{"formula": "SiO2(101) (α-cristobalite, 4.9 single silanols/nm²)", "case": "band of the bend of OH bonded to Si (mixed with the Si-O stretch of OH bonded to Si; motion of the slab's own bonds; the 3rd highest in wavenumber of 3 such; 2 modes per cell) at the reacting site before the step Hf-O-H* + ZrCl4 → Hf-O-ZrCl3* + HCl (earlier: HfCl4 binds at O-H and loses Cl as HCl, then H2O replaces the grafted group's Cl with OH, releasing HCl (three times)), slab model with a cell area of 1.6 nm²", "xc": "DFT (PBEsol)", "remark": "not checked against measurements", "infrared intensity (per cell, field normal to the surface) [km/mol]": 29}
{"formula": "monoclinic hafnium oxide", "sg": "P2_1/c, #14", "case": "W_Hf-Ca_Hf pair, charge +1, spin 1/2, about C1 symmetry, nucleus: Ca with 7 O at 2.22 to 2.43 Å, part of the defect, 2.27 Å from the atom with the most spin", "xc": "DD-PBE0 on HSE06 geometries", "remark": "this charge is never the stable one", "quadrupole coupling eQVzz/h of ⁴³Ca [MHz]": -1.72, "net spin on the atom (in its Voronoi cell) [electrons]": 0.000}
{"formula": "MoSi2", "sg": "I4/mmm", "case": "Re migration by the vacancy mechanism, on Mo's site, paired with a vacancy of Mo", "xc": "r2SCAN meta-GGA", "remark": "a structure wasn't relaxed in its final electronic state", "Bader charge of Re (at the transition state) [e]": -1.20, "magnetic moment of Re (at the transition state) [μB]": 0, "relaxation volume (at the transition state) [Å³]": 7.5, "shortest Re-Si distance (at the transition state) [Å]": 2.24}
{"formula": "surface reaction SiH3CH3* → CH3* + SiH3* over Si-terminated tetragonal WSi2(112) pre-covered by 8.0 Cl atoms per square nanometre", "case": "periodic surface cell of 1.24 square nanometres", "xc": "harmonic transition-state theory on rev-vdW-DF2", "remark": "this method missed its lab check on clean surfaces' barriers; the layer has a lower arrangement that the search missed; the surface itself rearranges; counts from the reactant's rearranged layer; the top may be too high, as its layer is in a higher form than the reactant's; may include a further rebuilding of the surface; only an estimate, as no saddle converged", "log10 of the reaction probability per collision from the gas (300 °C, if the layer doesn't block it)": -29.4}
{"formula": "TaN (tantalum nitride)", "sg": "P-6m2, #187", "case": "brittle cleavage along a (10-10) sheet of C solutes occupying N lattice sites, WC-type structure, 2.95 C per nm² or 1 per 4 primitive surface cells, neutral cell, cleaved between planes 1.70 Å apart, N-terminated on one side and Ta-terminated on the other", "xc": "r2SCAN meta-GGA", "remark": "r2SCAN probably overstates the clean faces' magnetism; the guest affects this cut only indirectly", "rigid separation energy (at a rigid opening of 2.2 Å) [J/m²]": 6.348, "rigid separation energy (rigidly separated, far apart) [J/m²]": 6.613}
{"formula": "Rh (rhodium)", "sg": "Fm-3m, #225", "case": "random distribution of In on the Rh sublattice, N_defects/N_sites = 2.9/100", "xc": "DFT (PBEsol)", "density of states at the Fermi level [states/(eV atom)]": 1.2}
{"formula": "bare Ir(111)", "case": "band of the rock of CH3 bonded to C (mixed with the bend of CH bonded to two C and Ir; 3 modes per cell) at the reacting site after the step Pt(MeCp)Me3 → Pt(MeCp)Me2* + Me*, 1.0 nm² cell", "xc": "rev-vdW-DF2", "remark": "not checked against measurements; other bonds also changed, which the equation doesn't show; the product may have lower forms", "infrared intensity (per cell, field normal to the surface) [km/mol]": 0.9}
{"formula": "B on Si's site with added H near the interface of pseudomorphic Si0.75Ge0.25 on Si(001)", "case": "0.7 angstroms inside the silicon from interface 1", "xc": "TASK", "remark": "one site in one model; shallow levels aren't counted", "stable charge across the gap of Si0.75Ge0.25 [e]": 0.00}
{"formula": "clean MgO(100)", "case": "ordered monolayer of the phosphonic acid C8H19O3P (R-PO(OH)2 → RPO3H* + H*, R = octyl, H* on a surface anion), 2-molecule cell, 4.55 molecules/nm²", "xc": "optB88-vdW on rev-vdW-DF2 geometries", "remark": "not checked against measurements; protons moved, so the layer isn't quite the equation's product; the molecules pull a cation off the surface, and may etch it", "reaction energy per molecule (from the uncoated surface and the gas, negative if favourable) [eV]": -3.61}
{"formula": "gaseous ZnMe2", "case": "name: dimethylzinc", "xc": "binary-encounter-Bethe (BEB) theory on G0W0 levels//ωB97X-D3(BJ)", "remark": "this method missed its lab check", "peak total electron-impact ionization cross section [Å²]": 9.72}
{"formula": "ZrSi2", "sg": "Cmcm", "case": "free-standing 0.59 nm diameter [001] nanowire, 6 atoms per repeat, as Zr2Si4, 300 K, current along the wire", "xc": "PBEsol on rescaled r²SCAN geometries", "remark": "not checked against measurements", "ballistic conductance [G₀]": 3.91, "ballistic conductance per cross-sectional area [×10¹⁵ S/m²]": 1.12, "ratio to the bulk's ballistic conductance per area": 2.97, "ratio to the bulk's conductivity (at the same constant relaxation time)": 2.30, "share of the ballistic conductance in the majority spin channel [%]": 61}
{"formula": "gaseous Y(iPr-fmd)2", "case": "name: bis(N,N'-diisopropylformamidinato)yttrium", "xc": "G0W0@ωB97X-D3(BJ)//ωB97X-D3(BJ)", "remark": "not checked against measurements", "binding energy of occupied level 19 (counted from the highest, with levels of like energy grouped) [eV]": 18.4, "binding energy of occupied level 20 (counted from the highest, with levels of like energy grouped) [eV]": 18.7, "binding energy of occupied level 21 (counted from the highest, with levels of like energy grouped) [eV]": 20.0, "binding energy of occupied level 22 (counted from the highest, with levels of like energy grouped) [eV]": 22.3, "binding energy of occupied level 23 (counted from the highest, with levels of like energy grouped) [eV]": 22.9, "binding energy of occupied level 24 (counted from the highest, with levels of like energy grouped) [eV]": 23.6}